{"formula": "trigonal Ta8SiC3", "sg": "P-3m1, no. 164", "xc": "DFT-HSE06", "volume [Å³/atom]": 15}